First-principles data

r²SCAN with HSE06 band edges gives an As atom occupying a S lattice site in YPS [Pnma] (4c site (0.49, 0.25, 0.69), most favorable growth conditions for this defect) a defect formation energy at the valence band maximum (q = +1) of 1.30 eV, a defect formation energy at the valence band maximum (q = 0) of 1.35 eV and a defect formation energy at the valence band maximum (q = -1) of 1.93 eV. r²SCAN with HSE06 band edges predicts that an Al atom occupying a Ge lattice site in Ag2MgGeO4 [I-4] has a no. of unpaired electrons for defect charge 0 of 1 and a no. of unpaired electrons for defect charge -1 of 0.00.